r²SCAN run on ScSiGeTaO8 (I-4m2) finished: a-axis lattice constant = 6.557 Å, lattice parameter c = 6.053 Å, crystallographic density D_x = 5.802 g cm⁻³, average distance from each atom to its closest neighbor = 1.747 Å, d_min(Ge–first shell) = 1.733 Å, longest Ge–neighbour distance in the first coordination sphere = 1.733 Å
GGA-PBEsol run on Pd6Cu2Zn (Fmmm) finished: ΔE_f = -0.20 eV/atom
SevenNet-0 (machine-learned potential) run on La2MnPd3P4 (P-4m2) (remark: not the ground state) finished: Hill-averaged shear modulus G_H = 22.55 GPa, isotropic Young's modulus in the Voigt–Reuss–Hill (VRH) scheme = 62.32 GPa, elastic tensor component C11 = 121.7 GPa, elastic tensor component C12 = 85.71 GPa, elastic tensor component C13 = 64.80 GPa, elastic tensor component C33 = 118.0 GPa
r²SCAN run on FeIn5 (I4/mcm) finished: isotropic aggregate V_S = 1.706 km s⁻¹, Debye characteristic temperature from elastic data = 199.6 K
GGA-PBEsol run on CuGeSbSe (R3m), in the unit cell of CuGeAsSe finished: D(E) averaged from about 0.2 eV below to about 0.2 eV above E_F = 0.110 states/eV per atom
r2SCAN+rVV10 run on Mo2SnS2Se4 (P3m1) finished: computed bandgap energy = 0.00 eV
PET-OMat-S (machine-learned potential) run on CaScIn6 (P4/mmm) finished: elastic tensor component C44 = 21.47 GPa, Poisson's ratio ν_H in the Hill approximation = 0.315, longitudinal sound velocity v_l (polycrystalline) = 3.262 km s⁻¹, isotropic aggregate V_S = 1.696 km s⁻¹, Debye characteristic temperature from elastic data = 192.8 K
DFT-LDA run on Sc2Pt9Ga (P4/mmm) finished: V/N = 15.0 Å³/atom
HSE06+BSE run on Hf2TiSiO8 (P2/m), under 9 GPa finished: binding energy of the lowest Q = 0 exciton = 0.539 eV, n(589 nm) with excitonic effects = 2.198
r²SCAN run on Fe3Co2Pt (P-3m1), in the unit cell of Fe3Co2Ni finished: D(E) averaged from about 0.2 eV below to about 0.2 eV above E_F = 0.861 states/eV per atom, spin polarisation in the vicinity of the Fermi level = -70.30 %, largest single-site spin moment (m_max) = 3.023 μ_B
MACE-MPA-0+D3(BJ) (machine-learned potential) run on C8H10Se4 (P21) (remark: without LO-TO splitting) finished: highest-frequency Γ mode without LO–TO splitting = 3083 cm-1
SevenNet-l3i5 (machine-learned potential) run on ZrTiIr4Cu2 (P4/mmm), at 2 GPa (remark: doubtful: it relaxed to a cell whose proportions differ from the given one's by over 8%) finished: V/N = 14.8 Å³/atom
r²SCAN run on Ag8Al (I4/mmm) finished: V/N = 17.0 Å³/atom
HSE run on Pd3Ni3GeSi5 (P4mm) finished: bulk modulus B_0 = 172 GPa
HSE06+D3(BJ) run on NbPt4Se8Te2 (P3m1), at 0.5 GPa finished: computed bandgap energy = 0.00 eV
BLYP run on MnNi5Ag6 (Immm) finished: magnetization M = 0.43 μB/atom
HSE run on Ca2ScAg4Ge3 (P-4m2) finished: ΔE_f = -0.32 eV/atom
r²SCAN run on Pd4Cu3Sn2 (C2/m) finished: D(E) averaged from about 0.2 eV below to about 0.2 eV above E_F = 0.264 states/eV per atom
GGA-PBEsol run on Sr2Cu2HfSe5 (C2/m) finished: V/N = 22.5 Å³/atom
RS-DDH run on CuNbO3 (C2/m) finished: computed bandgap energy = 2.26 eV [experimental value: band gap 2.0 eV (approximate value)]
GGA-PBEsol run on CsCdAs3O6 (R3) finished: computed E_g^dir = 2.639 eV
r²SCAN run on antifluorite Mg2Ge, under uniaxial strain of +1% in the [001] direction finished: median of the optical transition energies = 3.222 eV, E_strain = 0.735 meV atom⁻¹, stress along the uniaxial loading direction (positive for tension) = 1.168 GPa
r2SCAN0 run on ZnAl4As4Se (R3m) finished: computed E_g^dir = 3.441 eV
HSE run on perovskite RbCaH3, (001) in-plane biaxial strain of +0.8% finished: effective mass of electrons = 0.49 m0
EAM (force field) run on Fe7Pt9 (I4/mmm) (remark: not the ground state; doubtful: it relaxed to a cell whose proportions differ from the given one's by over 8%) finished: V/N = 13.1 Å³/atom
WC run on W2CoPtNi2 (P4mm) finished: D(E) averaged from about 0.2 eV below to about 0.2 eV above E_F = 1.077 states/eV per atom, spin polarisation in the vicinity of the Fermi level = -36.76 %, largest single-site spin moment (m_max) = 1.351 μ_B
MS2 run on cubic Laves phase NbCo2 finished: D(E) averaged from about 0.2 eV below to about 0.2 eV above E_F = 1.411 states/eV per atom
r²SCAN run on ZrNbF6 (Fm-3m), in the unit cell of TiNbF6 (remark: doubtful: a missing or small moment may come from starting with too little spin, or none) finished: D(E) averaged from about 0.2 eV below to about 0.2 eV above E_F = 0.949 states/eV per atom
r²SCAN run on B2 VRu, under 16 GPa finished: D(E) averaged from about 0.2 eV below to about 0.2 eV above E_F = 1.419 states/eV per atom, average electron speed at the Fermi level = 3.474 10⁵ m/s
PET-OMat-S (machine-learned potential) run on ZnMnGe (P4/nmm) (remark: not the ground state) finished: elastic tensor component C44 = 39.42 GPa, Poisson's ratio ν_H in the Hill approximation = 0.296, longitudinal sound velocity v_l (polycrystalline) = 4.927 km s⁻¹, isotropic aggregate V_S = 2.650 km s⁻¹, Debye characteristic temperature from elastic data = 358.5 K
PET-OMat-S (machine-learned potential) run on LaYFe2CGe2 (Cm), -0.5% uniaxial strain along [100] finished: V/N = 17.2 Å³/atom
r²SCAN run on SrSiOSe2 (P212121), on the lattice of SrGeOSe2 finished: average distance from each atom to its closest neighbor = 2.090 Å, average nearest-neighbor distance at the 2-coordinate Si site = 1.662 Å